CaMgGe [No. 129], neutral vacancy on the Mg sublattice, 48-site supercell, all Δμ = 0 relative to the elemental phases by GGA-PBEsol (remark: doubtful) => formation enthalpy 1.38 eV
Ru<sub>3</sub>CoNiAl<sub>5</sub>(110) surface [No. 99], 8.3 Å slab by BEEF-vdW => work function φ 4.94 eV
ScAuGa [P-6m2], neutral Au-on-Sc antisite (site 2 of 2), 36-atom cell by GGA-PBEsol => mean density of states in a window of roughly ±0.4 eV centred on E<sub>F</sub> 0.512 states/eV per atom
IrSn<sub>2</sub> [No. 225], Sn-site As, substituted fraction x = 1/16 by PET-OMAD-S (machine-learned potential) => energy of substitution 0.44 eV
Ba<sub>6</sub>IrO<sub>2</sub>(010) surface [No. 12], 8.7 Å slab by r2SCAN meta-GGA => mean density of states in a window of roughly ±0.2 eV centred on E<sub>F</sub> 0.594 states/eV per atom
Fe5Co3Pd2 [P4/mmm], (101) surface, 8.1 Å film by r2SCAN meta-GGA => net magnetic moment μ 2.16 Bohr magnetons per atom
V2W5 [C2/m], (001) surface, 20.6 Å film by r²SCAN+SOC => work function φ 3.95 eV
ordered Ta<sub>0.75</sub>Nb<sub>0.25</sub>Sn<sub>2</sub> [No. 89] by HSE06 hybrid DFT => mean density of states in a window of roughly ±0.4 eV centred on E<sub>F</sub> 0.439 states/eV per atom, maximum zone-centre vibrational frequency of the computational cell 221.9 cm^-1, mixing energy relative to TaSn<sub>2</sub> and NbSn<sub>2</sub> in the I4/mcm structure -1.451 meV per atom
BaMoO<sub>3</sub> [No. 194], Mo-site Sc, substituted fraction x = 1/8 by GGA-PBEsol => energy of substitution -3.89 eV
triiron aluminide(100) surface [No. 139], 8.0 Å slab by HISS (remark: doubtful: it includes the strain energy of another functional's geometry) => surface formation energy 1.66 J m⁻²
Ta<sub>5</sub>Mo(100) surface [No. 12], 4.9 Å slab by HSE06 hybrid DFT (remark: doubtful: it includes the strain energy of another functional's geometry) => surface formation energy 2.75 J m⁻²
In<sub>2</sub>B<sub>2</sub>PAs<sub>3</sub> [No. 8], neutral antisite As on the B sublattice (site 1 of 2), periodic cell with 32 atoms by r2SCAN meta-GGA => average outward displacement of the defect's nearest neighbors 0.431 Å, maximum host-atom displacement 1.084 Å
ordered Cd<sub>0.6</sub>Hg<sub>0.4</sub>Se(11-20) surface [No. 160], 4.3 Å slab by AM05 => electron affinity 3.56 eV
Ag2ZnAlTe4 [I-4], In substituting for Al, 1 in 4 by r2SCAN meta-GGA => energy of substitution 0.26 eV
YbVO3 [Pnma] by HSE06 hybrid DFT (remark: doubtful) => calculated band gap E<sub>g</sub> 0.94 eV
V<sub>4</sub>Rh(001) surface [No. 12], 15.7 Å slab by GGA-PBEsol => work function φ 3.93 eV